Relaxed structures from a DFT study of interstitial F at the 1/2⟨110⟩ 60° dislocation in Ir (Fm-3m)

They can include metastable forms and reference structures, such as a clean host or a free molecule. Learned potentials proposed many of the starting structures, and made any amorphous part.

The defect in the dipole's cell (FIr630), relaxed in PBEsol with the first 420 atoms held:
631
Lattice="41.2196 0 -0.6772 1.2199 26.5685 0.7014 0 0 8.1259" pbc="T T T"
Ir 24.336 1.26 -0.314
Ir 26.027 3.374 -0.24
Ir 32.51 5.323 -0.163
Ir 27.737 5.492 -0.171
Ir 22.82 5.698 -0.175
Ir 37.247 5.254 -0.142
Ir 34.148 7.5 -0.118
Ir 38.822 7.468 -0.115
Ir 29.502 7.641 -0.119
Ir 24.94 7.872 -0.109
Ir 20.484 8.04 -0.073
Ir 35.735 9.694 -0.085
Ir 40.367 9.702 -0.11
Ir 31.114 9.81 -0.072
Ir 26.536 10.019 -0.053
Ir 16.011 7.983 0.024
Ir 21.998 10.23 -0.01
Ir 28.119 12.183 -0.007
Ir 23.564 12.403 0.025
Ir 17.475 10.246 0.074
Ir 19.005 12.484 0.07
Ir 25.146 14.57 0.064
Ir 15.953 14.682 0.139
Ir 20.551 14.695 0.09
Ir 22.118 16.889 0.12
Ir 12.946 10.178 0.213
Ir 14.444 12.432 0.158
Ir 11.351 14.57 0.23
Ir 23.715 19.074 0.159
Ir 25.382 21.24 0.206
Ir 11.497 7.925 0.259
Ir 9.859 12.287 0.304
Ir 23.893 25.694 0.313
Ir 8.376 9.992 0.387
Ir 5.27 12.09 0.448
Ir 6.76 14.384 0.36
Ir 2.274 7.549 0.544
Ir 6.922 7.704 0.468
Ir 3.773 9.811 0.503
Ir 3.997 3.19 0.607
Ir 0.762 5.301 0.563
Ir 5.506 5.436 0.586
Ir 7.292 1.122 0.678
Ir 8.803 3.365 0.669
Ir 10.305 5.602 0.677
Ir 12.145 1.304 0.775
Ir 17.028 1.386 0.948
Ir 13.699 3.519 0.879
Ir 21.9 1.357 1.022
Ir 18.641 3.585 1.041
Ir 28.447 3.265 1.122
Ir 23.597 3.489 1.104
Ir 15.245 5.711 1.092
Ir 39.614 5.263 1.228
Ir 30.131 5.398 1.186
Ir 25.317 5.599 1.183
Ir 20.22 5.746 1.175
Ir 36.484 7.469 1.239
Ir 41.159 7.496 1.235
Ir 31.819 7.558 1.235
Ir 27.206 7.746 1.238
Ir 18.258 8.008 1.315
Ir 22.705 7.995 1.259
Ir 33.421 9.737 1.276
Ir 38.051 9.682 1.26
Ir 28.818 9.905 1.289
Ir 24.265 10.141 1.319
Ir 30.401 12.073 1.334
Ir 19.733 10.259 1.379
Ir 25.842 12.299 1.363
Ir 21.284 12.469 1.398
Ir 27.432 14.466 1.405
Ir 22.851 14.649 1.43
Ir 6.988 25.452 1.382
Ir 13.752 7.978 1.495
Ir 15.216 10.219 1.49
Ir 16.726 12.467 1.462
Ir 13.652 14.636 1.533
Ir 18.251 14.704 1.465
Ir 24.428 16.827 1.468
Ir 15.171 16.891 1.512
Ir 19.802 16.921 1.481
Ir 12.038 19.034 1.535
Ir 16.707 19.131 1.51
Ir 21.382 19.122 1.511
Ir 8.789 21.141 1.481
Ir 13.537 21.285 1.504
Ir 18.272 21.353 1.531
Ir 10.291 23.387 1.456
Ir 15.081 23.522 1.514
Ir 11.82 25.629 1.454
Ir 12.154 12.372 1.579
Ir 9.054 14.484 1.645
Ir 10.546 16.768 1.584
Ir 7.398 18.868 1.626
Ir 23.007 21.306 1.554
Ir 24.653 23.467 1.613
Ir 19.867 23.557 1.579
Ir 16.652 25.742 1.564
Ir 21.483 25.749 1.647
Ir 9.222 7.81 1.74
Ir 10.664 10.097 1.656
Ir 7.565 12.187 1.735
Ir 5.95 16.577 1.71
Ir 26.309 25.604 1.682
Ir 6.079 9.893 1.807
Ir 4.466 14.286 1.794
Ir 1.602 3.119 1.934
Ir 3.131 5.362 1.928
Ir 4.603 7.618 1.871
Ir 1.461 9.747 1.895
Ir 2.972 12.011 1.86
Ir 4.875 1.031 1.997
Ir 6.399 3.274 1.99
Ir 7.892 5.521 1.958
Ir 9.719 1.218 2.072
Ir 11.224 3.461 2.081
Ir 14.583 1.353 2.225
Ir 19.468 1.397 2.347
Ir 16.165 3.555 2.34
Ir 12.782 5.647 2.277
Ir 24.336 1.26 2.395
Ir 21.138 3.581 2.435
Ir 26.027 3.374 2.469
Ir 32.51 5.323 2.546
Ir 27.737 5.492 2.538
Ir 17.706 5.741 2.507
Ir 22.82 5.698 2.534
Ir 37.247 5.254 2.567
Ir 34.148 7.5 2.59
Ir 38.822 7.468 2.594
Ir 29.502 7.641 2.589
Ir 24.94 7.872 2.6
Ir 20.484 8.04 2.636
Ir 35.735 9.694 2.624
Ir 40.367 9.702 2.598
Ir 31.114 9.81 2.636
Ir 16.011 7.983 2.732
Ir 26.536 10.019 2.656
Ir 21.998 10.23 2.698
Ir 28.119 12.183 2.702
Ir 23.564 12.403 2.733
Ir 17.475 10.246 2.783
Ir 19.005 12.484 2.778
Ir 25.146 14.57 2.772
Ir 15.953 14.682 2.848
Ir 20.551 14.695 2.799
Ir 17.486 16.921 2.847
Ir 22.118 16.889 2.828
Ir 6.395 21.055 2.807
Ir 11.166 21.22 2.848
Ir 7.888 23.301 2.78
Ir 12.688 23.464 2.837
Ir 9.407 25.544 2.772
Ir 12.946 10.178 2.922
Ir 14.444 12.432 2.867
Ir 11.351 14.57 2.938
Ir 12.857 16.839 2.896
Ir 9.711 18.96 2.923
Ir 14.371 19.093 2.871
Ir 19.045 19.142 2.863
Ir 23.715 19.074 2.867
Ir 25.382 21.24 2.915
Ir 15.905 21.333 2.87
Ir 20.639 21.343 2.898
Ir 17.475 23.554 2.904
Ir 14.233 25.7 2.857
Ir 11.497 7.925 2.968
Ir 9.859 12.287 3.013
Ir 8.244 16.68 2.993
Ir 22.258 23.529 2.953
Ir 23.893 25.694 3.022
Ir 19.07 25.762 2.969
Ir 8.376 9.992 3.096
Ir 6.76 14.384 3.069
Ir 6.922 7.704 3.177
Ir 3.773 9.811 3.212
Ir 5.27 12.09 3.156
Ir 3.997 3.19 3.316
Ir 0.762 5.301 3.272
Ir 5.506 5.436 3.295
Ir 2.274 7.549 3.253
Ir 7.292 1.122 3.386
Ir 8.803 3.365 3.377
Ir 10.305 5.602 3.386
Ir 12.145 1.304 3.484
Ir 13.699 3.519 3.587
Ir 17.028 1.386 3.657
Ir 21.9 1.357 3.731
Ir 18.641 3.585 3.749
Ir 28.447 3.265 3.831
Ir 23.597 3.489 3.813
Ir 15.245 5.711 3.801
Ir 39.614 5.263 3.937
Ir 30.131 5.398 3.894
Ir 25.317 5.599 3.892
Ir 20.22 5.746 3.883
Ir 36.484 7.469 3.947
Ir 41.159 7.496 3.944
Ir 31.819 7.558 3.943
Ir 27.206 7.746 3.947
Ir 18.258 8.008 4.023
Ir 22.705 7.995 3.968
Ir 33.421 9.737 3.985
Ir 38.051 9.682 3.968
Ir 28.818 9.905 3.998
Ir 24.265 10.141 4.028
Ir 30.401 12.073 4.043
Ir 19.733 10.259 4.088
Ir 25.842 12.299 4.071
Ir 21.284 12.469 4.106
Ir 27.432 14.466 4.114
Ir 22.851 14.649 4.139
Ir 6.988 25.452 4.091
Ir 13.752 7.978 4.203
Ir 15.216 10.219 4.199
Ir 16.726 12.467 4.17
Ir 13.652 14.636 4.241
Ir 18.251 14.704 4.174
Ir 24.428 16.827 4.177
Ir 15.171 16.891 4.221
Ir 19.802 16.921 4.19
Ir 12.038 19.034 4.244
Ir 16.707 19.132 4.218
Ir 21.382 19.122 4.219
Ir 8.789 21.141 4.19
Ir 13.537 21.285 4.213
Ir 18.272 21.353 4.239
Ir 10.291 23.387 4.164
Ir 15.081 23.522 4.222
Ir 11.82 25.629 4.163
Ir 12.154 12.372 4.288
Ir 10.546 16.768 4.292
Ir 7.398 18.868 4.335
Ir 23.007 21.306 4.263
Ir 24.653 23.467 4.322
Ir 19.867 23.557 4.287
Ir 16.652 25.742 4.273
Ir 9.222 7.81 4.449
Ir 10.664 10.097 4.365
Ir 7.565 12.187 4.444
Ir 9.054 14.484 4.353
Ir 5.95 16.577 4.419
Ir 26.309 25.604 4.39
Ir 21.483 25.749 4.355
Ir 6.079 9.893 4.516
Ir 4.466 14.286 4.503
Ir 1.602 3.119 4.642
Ir 3.131 5.362 4.637
Ir 4.603 7.618 4.579
Ir 1.461 9.747 4.604
Ir 2.972 12.011 4.569
Ir 4.875 1.031 4.705
Ir 6.399 3.274 4.699
Ir 7.892 5.521 4.667
Ir 9.719 1.218 4.78
Ir 11.224 3.461 4.79
Ir 14.583 1.353 4.933
Ir 16.165 3.555 5.048
Ir 12.782 5.647 4.985
Ir 24.336 1.26 5.103
Ir 19.468 1.397 5.056
Ir 21.138 3.581 5.144
Ir 26.027 3.374 5.178
Ir 27.737 5.492 5.246
Ir 17.706 5.741 5.216
Ir 22.82 5.698 5.243
Ir 32.51 5.323 5.254
Ir 37.247 5.254 5.275
Ir 34.148 7.5 5.299
Ir 38.822 7.468 5.302
Ir 29.502 7.641 5.298
Ir 24.94 7.872 5.308
Ir 20.484 8.04 5.344
Ir 35.735 9.694 5.333
Ir 40.367 9.702 5.307
Ir 31.114 9.81 5.345
Ir 16.011 7.983 5.441
Ir 26.536 10.019 5.365
Ir 21.998 10.23 5.407
Ir 28.119 12.183 5.411
Ir 23.564 12.403 5.442
Ir 17.475 10.246 5.492
Ir 19.005 12.484 5.487
Ir 25.146 14.57 5.481
Ir 20.551 14.695 5.508
Ir 22.118 16.889 5.537
Ir 6.395 21.055 5.516
Ir 7.888 23.301 5.489
Ir 12.688 23.464 5.546
Ir 9.407 25.544 5.481
Ir 12.946 10.178 5.63
Ir 14.444 12.432 5.576
Ir 11.351 14.57 5.647
Ir 15.953 14.682 5.556
Ir 12.857 16.839 5.605
Ir 17.486 16.921 5.556
Ir 9.711 18.96 5.631
Ir 14.371 19.093 5.58
Ir 19.045 19.142 5.572
Ir 23.715 19.074 5.576
Ir 11.166 21.22 5.557
Ir 25.382 21.24 5.623
Ir 15.905 21.333 5.579
Ir 20.639 21.343 5.607
Ir 17.475 23.554 5.613
Ir 14.233 25.7 5.565
Ir 11.497 7.925 5.676
Ir 9.859 12.287 5.722
Ir 8.244 16.68 5.702
Ir 22.258 23.529 5.662
Ir 23.893 25.694 5.73
Ir 19.07 25.762 5.678
Ir 8.376 9.992 5.804
Ir 6.76 14.384 5.778
Ir 6.922 7.704 5.885
Ir 3.773 9.811 5.921
Ir 5.27 12.09 5.865
Ir 3.997 3.19 6.024
Ir 0.762 5.301 5.981
Ir 5.506 5.436 6.003
Ir 2.274 7.549 5.961
Ir 7.292 1.122 6.095
Ir 8.803 3.365 6.086
Ir 10.305 5.602 6.094
Ir 12.145 1.304 6.192
Ir 13.699 3.519 6.296
Ir 17.028 1.386 6.366
Ir 21.9 1.357 6.439
Ir 28.447 3.265 6.539
Ir 23.597 3.489 6.521
Ir 18.641 3.585 6.458
Ir 15.245 5.711 6.509
Ir 39.614 5.263 6.645
Ir 30.131 5.398 6.603
Ir 25.317 5.599 6.6
Ir 20.22 5.746 6.592
Ir 36.484 7.469 6.656
Ir 41.159 7.496 6.652
Ir 31.819 7.558 6.652
Ir 27.206 7.746 6.655
Ir 18.258 8.008 6.732
Ir 22.705 7.995 6.677
Ir 33.421 9.737 6.694
Ir 38.051 9.682 6.677
Ir 28.818 9.905 6.707
Ir 24.265 10.141 6.737
Ir 19.733 10.259 6.796
Ir 30.401 12.073 6.752
Ir 25.842 12.299 6.78
Ir 21.284 12.469 6.815
Ir 27.432 14.466 6.823
Ir 22.851 14.649 6.848
Ir 6.988 25.452 6.799
Ir 13.752 7.978 6.912
Ir 15.216 10.219 6.908
Ir 16.726 12.467 6.879
Ir 18.251 14.704 6.882
Ir 24.428 16.827 6.886
Ir 15.171 16.891 6.929
Ir 19.802 16.921 6.899
Ir 16.707 19.132 6.927
Ir 21.382 19.122 6.928
Ir 8.789 21.141 6.899
Ir 13.537 21.285 6.922
Ir 18.272 21.353 6.948
Ir 10.291 23.387 6.873
Ir 15.081 23.522 6.931
Ir 11.82 25.629 6.871
Ir 12.154 12.372 6.997
Ir 13.652 14.636 6.95
Ir 10.546 16.768 7.001
Ir 7.398 18.868 7.043
Ir 12.038 19.034 6.952
Ir 23.007 21.306 6.971
Ir 24.653 23.467 7.03
Ir 19.867 23.557 6.996
Ir 16.652 25.742 6.982
Ir 10.664 10.097 7.074
Ir 9.054 14.484 7.062
Ir 5.95 16.577 7.128
Ir 26.309 25.604 7.099
Ir 21.483 25.749 7.064
Ir 9.222 7.81 7.158
Ir 6.079 9.893 7.224
Ir 7.565 12.187 7.153
Ir 4.466 14.286 7.211
Ir 3.131 5.362 7.346
Ir 4.603 7.618 7.288
Ir 1.461 9.747 7.313
Ir 2.972 12.011 7.277
Ir 4.875 1.031 7.414
Ir 1.602 3.119 7.351
Ir 6.399 3.274 7.407
Ir 7.892 5.521 7.376
Ir 9.719 1.218 7.489
Ir 11.224 3.461 7.498
Ir 14.583 1.353 7.642
Ir 12.782 5.647 7.694
Ir 19.468 1.397 7.765
Ir 16.165 3.555 7.757
Ir 21.138 3.581 7.852
Ir 17.706 5.741 7.925
Ir 6.395 21.055 8.225
Ir 7.888 23.301 8.198
Ir 9.407 25.544 8.19
Ir 12.857 16.839 8.313
Ir 17.486 16.921 8.265
Ir 9.711 18.96 8.34
Ir 14.371 19.093 8.289
Ir 19.045 19.142 8.28
Ir 11.166 21.22 8.266
Ir 15.905 21.333 8.287
Ir 20.639 21.343 8.316
Ir 12.688 23.464 8.254
Ir 17.475 23.554 8.321
Ir 14.233 25.7 8.274
Ir 8.244 16.68 8.411
Ir 22.258 23.529 8.371
Ir 19.07 25.762 8.387
Ir 29.178 1.057 -0.29
Ir 38.83 0.828 -0.164
Ir 34.02 0.863 -0.242
Ir 35.646 3.044 -0.179
Ir 30.854 3.175 -0.222
Ir 40.423 3.063 -0.122
Ir 37.292 11.89 -0.069
Ir 38.833 14.103 -0.065
Ir 40.36 16.336 -0.094
Ir 41.841 18.588 -0.114
Ir 32.691 11.987 -0.033
Ir 34.27 14.167 -0.005
Ir 29.712 14.356 0.035
Ir 35.839 16.331 0.022
Ir 31.303 16.528 0.074
Ir 26.731 16.737 0.105
Ir 37.393 18.473 0.06
Ir 32.92 18.694 0.122
Ir 28.347 18.903 0.152
Ir 34.705 20.835 0.209
Ir 30.04 21.056 0.201
Ir 31.83 23.194 0.275
Ir 27.038 23.388 0.267
Ir 28.714 25.514 0.337
Ir 3.671 16.475 0.434
Ir 40.464 20.861 0.356
Ir 36.781 22.926 0.412
Ir 33.56 25.301 0.367
Ir 0.675 11.943 0.549
Ir 2.179 14.202 0.508
Ir 41.878 23.082 0.544
Ir 38.433 25.161 0.469
Ir 2.471 0.96 0.61
Ir 36.427 0.819 1.15
Ir 31.597 0.955 1.078
Ir 26.756 1.16 1.053
Ir 38.036 3.039 1.201
Ir 33.254 3.093 1.151
Ir 34.882 5.267 1.204
Ir 41.114 14.138 1.244
Ir 34.989 11.924 1.305
Ir 39.595 11.898 1.259
Ir 36.553 14.103 1.325
Ir 38.109 16.278 1.327
Ir 39.62 18.559 1.331
Ir 38.114 20.749 1.311
Ir 2.16 25.297 1.294
Ir 31.99 14.256 1.371
Ir 33.568 16.412 1.407
Ir 29.022 16.633 1.447
Ir 4.014 20.987 1.37
Ir 5.499 23.218 1.398
Ir 35.154 18.569 1.463
Ir 30.634 18.797 1.494
Ir 26.038 18.994 1.512
Ir 32.345 20.947 1.543
Ir 27.706 21.152 1.562
Ir 34.256 23.063 1.646
Ir 29.424 23.293 1.629
Ir 31.128 25.411 1.701
Ir 2.85 18.652 1.826
Ir 39.38 23.027 1.808
Ir 35.978 25.178 1.767
Ir 0.056 0.894 1.922
Ir 1.4 16.395 1.87
Ir 40.956 25.245 1.891
Ir 29.178 1.056 2.418
Ir 34.013 0.867 2.463
Ir 38.862 0.857 2.547
Ir 35.647 3.043 2.53
Ir 30.853 3.177 2.487
Ir 1.582 20.935 2.526
Ir 40.439 3.08 2.587
Ir 37.291 11.891 2.641
Ir 38.838 14.089 2.65
Ir 40.358 16.341 2.619
Ir 41.831 18.597 2.617
Ir 32.692 11.987 2.675
Ir 34.271 14.163 2.705
Ir 29.709 14.348 2.743
Ir 35.843 16.337 2.728
Ir 37.398 18.5 2.715
Ir 3.072 23.138 2.688
Ir 4.572 25.368 2.701
Ir 31.294 16.518 2.783
Ir 26.732 16.737 2.814
Ir 32.892 18.667 2.832
Ir 28.349 18.901 2.862
Ir 34.502 20.746 2.911
Ir 30.029 21.056 2.919
F 36.477 21.061 2.946
Ir 40.314 20.872 3.041
Ir 31.834 23.195 2.989
Ir 27.034 23.387 2.976
Ir 28.715 25.513 3.046
Ir 3.672 16.475 3.143
Ir 5.111 18.758 3.068
Ir 33.549 25.297 3.076
Ir 2.179 14.201 3.216
Ir 37.021 23.164 3.151
Ir 38.55 25.215 3.191
Ir 2.467 0.957 3.319
Ir 0.675 11.942 3.257
Ir 41.838 23.067 3.25
Ir 31.594 0.955 3.787
Ir 26.757 1.16 3.761
Ir 36.436 0.824 3.856
Ir 38.038 3.041 3.91
Ir 33.255 3.09 3.861
Ir 34.881 5.267 3.913
Ir 34.988 11.925 4.015
Ir 39.595 11.895 3.969
Ir 36.552 14.106 4.036
Ir 41.114 14.141 3.956
Ir 38.101 16.313 4.033
Ir 2.152 25.291 4.004
Ir 31.99 14.255 4.081
Ir 33.566 16.407 4.114
Ir 35.158 18.555 4.144
Ir 39.585 18.592 4.064
Ir 3.97 20.989 4.066
Ir 5.488 23.212 4.105
Ir 29.023 16.635 4.157
Ir 30.637 18.799 4.21
Ir 26.038 18.993 4.22
Ir 32.344 20.955 4.289
Ir 27.707 21.153 4.275
Ir 34.333 23.077 4.329
Ir 29.423 23.292 4.337
Ir 31.126 25.41 4.41
Ir 2.856 18.646 4.533
Ir 39.429 23.044 4.541
Ir 35.996 25.216 4.481
Ir 0.055 0.897 4.632
Ir 1.401 16.393 4.577
Ir 38.109 20.817 4.58
Ir 40.957 25.255 4.608
Ir 29.178 1.056 5.126
Ir 34.021 0.863 5.172
Ir 35.646 3.046 5.239
Ir 30.854 3.175 5.196
Ir 1.568 20.931 5.246
Ir 38.838 0.834 5.258
Ir 40.426 3.066 5.297
Ir 37.292 11.891 5.349
Ir 40.357 16.345 5.322
Ir 41.832 18.584 5.311
Ir 32.691 11.987 5.384
Ir 38.832 14.102 5.353
Ir 34.268 14.164 5.415
Ir 35.838 16.335 5.437
Ir 3.075 23.134 5.402
Ir 4.571 25.367 5.412
Ir 29.712 14.356 5.452
Ir 31.305 16.531 5.495
Ir 26.732 16.737 5.523
Ir 37.37 18.517 5.456
Ir 32.926 18.697 5.546
Ir 28.346 18.903 5.572
Ir 34.688 20.838 5.619
Ir 30.04 21.058 5.634
Ir 31.837 23.196 5.695
Ir 27.033 23.388 5.686
Ir 5.114 18.753 5.776
Ir 40.382 20.87 5.782
Ir 36.807 22.99 5.773
Ir 33.559 25.303 5.78
Ir 28.713 25.513 5.756
Ir 2.18 14.199 5.923
Ir 3.672 16.473 5.852
Ir 38.463 25.167 5.904
Ir 2.466 0.957 6.03
Ir 0.675 11.94 5.965
Ir 41.842 23.077 5.97
Ir 31.6 0.955 6.495
Ir 26.756 1.16 6.47
Ir 36.428 0.821 6.567
Ir 38.034 3.04 6.62
Ir 33.253 3.1 6.57
Ir 34.882 5.269 6.622
Ir 41.252 0.875 6.662
Ir 34.988 11.924 6.724
Ir 39.595 11.895 6.676
Ir 36.552 14.101 6.742
Ir 41.115 14.136 6.659
Ir 38.103 16.308 6.737
Ir 2.148 25.29 6.714
Ir 31.99 14.253 6.79
Ir 33.578 16.432 6.825
Ir 39.604 18.565 6.762
Ir 4.022 20.984 6.778
Ir 5.495 23.217 6.812
Ir 29.024 16.636 6.865
Ir 35.185 18.608 6.875
Ir 30.639 18.796 6.913
Ir 26.036 18.993 6.929
Ir 37.015 20.718 7.003
Ir 32.366 20.954 6.978
Ir 27.696 21.153 6.981
Ir 29.433 23.295 7.045
Ir 34.323 23.094 7.061
Ir 31.14 25.411 7.118
Ir 2.852 18.652 7.24
Ir 39.32 22.948 7.231
Ir 36.01 25.204 7.196
Ir 1.401 16.391 7.285
Ir 40.907 25.209 7.317
Ir 1.587 20.939 7.937
Ir 3.094 23.134 8.107
Ir 4.579 25.37 8.119
Ir 5.112 18.756 8.484
